First-principles data

free-standing (101) slab of tetragonal (P42/nmc) HfO<sub>2</sub> with 6 cation layers, (hkl) referred to 3.6 × 3.6 × 5.2 Å, 2 H<sub>2</sub>O taken up on each face, 2 Y-for-Hf substitution and 1 O vacancy per 45 Å² cell, dopants in the middle layers by one-shot HSE06 on r2SCAN+rVV10 orbitals and geometries (remark: not checked against measurements; the doped film is only metastable) => solution energy relative to bixbyite Y<sub>2</sub>O<sub>3</sub> and monoclinic HfO<sub>2</sub> -0.376 eV per Y